At the r²SCAN level, CdZnSnSe₄ (space group I4̄) (+2% biaxial strain in (001), no Poisson relaxation) (remark: doubtful) shows an average ε_∞ of 6.826 and an orientationally averaged refractive index in the long-wavelength limit of 2.613.

At the OFR2 level, ZrAuGe2 (space group P4/nmm) shows a density of states within about 0.2 eV of the Fermi energy of 0.429 states/eV per atom.

At the PBEsol level, VPtAl₂ (space group P4/mmm) shows a ΔE_f of -0.61 eV atom⁻¹.

According to LDA, TiV₂Mo (space group Fm3̄m) (with the lattice vectors of TiNb₂Mo) has a density of states within about 0.2 eV of the Fermi energy of 2.003 states/eV per atom, a Fermi velocity averaged over the Fermi surface of 3.188 10⁵ m/s and a largest atomic spin magnetic moment of 0.000 μ_B.

At the SevenNet-l3i5 (machine-learned potential) level, Co4Al4SiGe3 (space group I4mm) shows a transverse elastic wave velocity in the polycrystal of 2.358 km/s and a Debye characteristic temperature from elastic data of 328.0 K.

At the r²SCAN level, Mg₂PbSiAs₄ (space group I4̄) shows a volume of 26.2 Å³/atom.

According to r²SCAN, ordered Si₁.₅Ge₁.₅N₄ (space group Cc) has a mean nearest-neighbour (NN) distance of silicon for a coordination number of 4 of 1.738 Å and a mean nearest-neighbour (NN) distance of germanium for a coordination number of 4 of 1.836 Å.

According to r²SCAN, CsRb₂AgF₄ (space group Imm2) has an average ε_∞ of 2.370 and an orientationally averaged refractive index in the long-wavelength limit of 1.540.